DFT results

Within r2SCAN, HfO₂:Al (monoclinic P21/c, Al = 6.25% of cations, compensating V_O = 1.56% of O sites, adjacent cation planes ⊥ polar-phase b filled sequentially with Al) (unstrained Hf₃₀Al₂O₆₃ supercell) (remark: not checked against measurements) is found to have a shortest edge of the pseudocubic cell of 5.101 Å, a middle edge of the pseudocubic cell of 5.153 Å and a longest edge of the pseudocubic cell of 5.303 Å.

Within r2SCAN+rVV10, Sc/Nb co-substituted HfO₂ (monoclinic, P21/c) with cation fractions of 12.5% and 12.5%, respectively (fully relaxed Hf₂₄Sc₄Nb₄O₆₄ supercell, one special quasi-random structure) (remark: not checked against measurements) is found to have a shortest edge of the pseudocubic cell of 5.067 Å, a middle edge of the pseudocubic cell of 5.164 Å and a longest edge of the pseudocubic cell of 5.240 Å.

Within LDA, tetragonal (P42/nmc) HfO2 with Sc on 6.25% of the cation sites and W on 3.12% of the cation sites (stress-free, one quasi-random Hf29Sc2WO64 cell) (remark: not checked against measurements) is found to have a shortest edge of the pseudocubic cell of 5.000 Å, a middle edge of the pseudocubic cell of 5.005 Å and a longest edge of the pseudocubic cell of 5.098 Å.

monoclinic P21/c Hf₀.₅Zr₀.₅O₂ with 6.25% cation-site Sr doping and 3.12% of O sites vacant for charge compensation (0% biaxial strain relative to the polar phase's (001) plane, lowest-energy orientation for this phase, one Hf₁₅Zr₁₅Sr₂O₆₂ SQS cell) was studied in r2SCAN (remark: not checked against measurements), where its shortest edge of the pseudocubic cell equals 5.058 Å, its middle edge of the pseudocubic cell equals 5.290 Å and its longest edge of the pseudocubic cell equals 5.317 Å.

Within PBEsol, HfO₂:Mg (Pca2₁, 3.12% cation-site substitution, 1.56% of O sites vacant for charge balance) (-1% biaxial strain relative to the polar phase's (001) plane, lowest-energy orientation for this phase, one Hf₃₁MgO₆₃ SQS cell) (remark: not checked against measurements) is found to have a shortest edge of the pseudocubic cell of 4.965 Å, a middle edge of the pseudocubic cell of 5.086 Å and a longest edge of the pseudocubic cell of 5.168 Å.

Within r2SCAN, the antipolar Pbca phase of ZrO₂ with 12.5% cation-site Ga and 6.25% anion-site F substitution (fully relaxed Zr₂₈Ga₄O₆₀F₄ supercell, one special quasi-random structure) (remark: not checked against measurements) is found to have a shortest edge of the pseudocubic cell of 5.033 Å, a middle edge of the pseudocubic cell of 5.090 Å and a longest edge of the pseudocubic cell of 5.254 Å.

Ca/Ta-codoped ZrO₂ in the antipolar Pbca phase, 3.12 cation% Ca and 6.25 cation% Ta (fully relaxed Zr₂₉Ta₂CaO₆₄ supercell, one special quasi-random structure) was studied in r2SCAN+rVV10 (remark: not checked against measurements), where its shortest edge of the pseudocubic cell equals 5.028 Å, its middle edge of the pseudocubic cell equals 5.083 Å and its longest edge of the pseudocubic cell equals 5.256 Å.

Within LDA, barium-doped tetragonal Hf₀.₅Zr₀.₅O₂ (space group P42/nmc) with Ba on 3.12% of its cation sites and compensating vacancies on 1.56% of its O sites (0% biaxial strain relative to the polar phase's (111) plane, lowest-energy orientation for this phase, one Zr₁₆Hf₁₅BaO₆₃ SQS cell) (remark: not checked against measurements; the tetragonal cell is distorted, and is tetragonal only on average) is found to have a shortest edge of the pseudocubic cell of 5.058 Å, a middle edge of the pseudocubic cell of 5.077 Å and a longest edge of the pseudocubic cell of 5.100 Å.